Calculated properties

reaction Mo((CH3)3CN)2(N(CH3)2)2* → Mo((CH3)3CN)(N(CH3)2)2* + (CH3)3CN* on Mo(110) precovered with 9.1 NH per nm², 1.75 nm² surface supercell by r²SCAN+rVV10//rev-vdW-DF2 (remark: the same calculation in rev-vdW-DF2 missed its lab check on clean surfaces' barriers; the layer rearranges into a higher form than its reference, and a lower one may exist; it binds differently on the clean surface) → ΔΔE_TS (covered − clean, each vs. gas phase) 4.46 eV
reaction Ru(dmbd)(CO)3* + O* → Ru(CH3C(CH)C(CH2)CH3)(CO)3* + OH* on Ru(0001) precovered with 5.0 O per nm², 1.59 nm² cell, dmbd: 2,3-dimethylbutadiene by RPBE//rev-vdW-DF2 (remark: the clean surface's cell may differ in width) → ΔΔE_TS (covered − clean, each vs. gas phase) 1.07 eV